Simulation summary

At the r2SCAN level, trigonal ordered Sn0.25Ge0.75 (No. 156) shows an electronic density of states near the Fermi level (within about 0.4 eV) of 0.076 states/eV per atom.
At the WC level, the (110) face of zinc-blende BiIn (d_slab = 14.5 Å) shows a surface energy σ of 0.35 J/m².
According to r2SCAN, hexagonal ordered Ta0.5Nb0.5C (No. 187) has a cell volume per atom of 13.1 Å³ per atom.
According to PBEsol, hexagonal GaSc5N6 (No. 189) has a cell volume per atom of 12.8 Å³ per atom.
According to PBE, the (110) face of tetragonal CdMg2O3 (No. 139) (d_slab = 8.9 Å) has an IP of 4.58 eV.
According to PBEsol, alpha-Ti has a unit-cell parameter a of 2.901 Å and a lattice constant c of 4.590 Å. As measured, it has a = 2.95, c = 4.68 Å (hcp, 298 K).
According to PW91, a slab model of the (001) surface of SnAuCu (thickness: approx. 13 Å) has a work function of 4.58 eV.
According to r2SCAN, monoclinic ZnHgCd3Se5 (No. 8) has a unit-cell parameter a of 7.402 Å, a lattice constant b of 21.37 Å, a lattice constant c of 7.406 Å, a D_calc of 5.999 g/cm³, an average distance from each atom to its closest neighbor of 2.567 Å and a ∠(a, c) of the conventional cell of 109.4 deg.
According to LDA, Al-site Zn (Zn(Al)) in trigonal Al2CaGe2 (No. 164) (on 1 of 12 sublattice sites) (remark: doubtful: it includes the strain energy of another functional's geometry) has a substitution energy E_sub of 0.34 eV.
According to vdW-DF-C09, the (001) face of monoclinic FeNi (No. 12) (d_slab = 4.3 Å) has an electronic density of states near the Fermi level (within about 0.2 eV) of 1.039 states/eV per atom, a degree of spin polarisation around E_F of -67.84 % and a largest atomic spin magnetic moment of 2.933 μ_B.
According to Stillinger-Weber (force field), the (11-20) face of rhombohedral ordered CdS0.6Se0.4 (No. 160) (d_slab = 8.5 Å) has a surface energy σ of 0.85 J/m².
According to PET-OMat-S (machine-learned potential), the (110) face of tetragonal CuNiCo (No. 107) (d_slab = 7.1 Å) has a surface energy σ of 2.21 J/m².
At the PBE level, a 2D sheet of ReV3S8 shows a formation energy from the elements of -0.84 eV atom⁻¹.
According to PBE, the (001) surface of θ-Al2O3 (C2/m) (21.9 Å film) has a computed bandgap energy of 2.93 eV. In experiments on bulk Al2O3 (θ, C2/m), the band gap is 7.4 eV.
At the WC level, the (010) surface of InSb (Pmmn) (15.2 Å film) shows an electronic density of states near the Fermi level (within about 0.2 eV) of 0.546 states/eV per atom.
According to LDA, MoPt2-type Pt2V has a computed bandgap energy of 0.00 eV.
At the PBE level, rhombohedral PtCs2Cl3Br3 (No. 160) shows a cell volume per atom of 35.5 Å³ per atom.
At the PBE level, trigonal Sn4Cu3Au (No. 164) (remark: doubtful: it includes the strain energy of another functional's geometry) shows a formation energy from the elements of 0.01 eV atom⁻¹.
At the PBEsol level, cubic ordered In0.75Ga0.25N (No. 221) shows a cell volume per atom of 11.9 Å³ per atom.
At the PBEsol level, a neutral Al vacancy (next to 3 As and 1 Sb) in Al4SbPAs2 (Pm) (32-atom cell, from the pure elements) shows a formation energy E_f of 2.80 eV.
According to LDA, the (100) face of tetragonal Fe2LaSi2 (No. 139) (d_slab = 6.1 Å) (remark: doubtful) has an electronic density of states near the Fermi level (within about 0.2 eV) of 1.383 states/eV per atom.
According to PBE, trigonal RuZr2Sr3O9 (No. 164) (remark: doubtful: it includes the strain energy of another functional's geometry) has a formation energy from the elements of -2.79 eV atom⁻¹.
According to PBE, the (11-20) face of L11 NiCu (d_slab = 5.0 Å) (remark: doubtful: it includes the strain energy of another functional's geometry) has a surface energy σ of 2.00 J/m².
According to PBEsol, Sn3C2Ge (P3m1) has a unit-cell parameter a of 3.730 Å and a lattice constant c of 9.718 Å.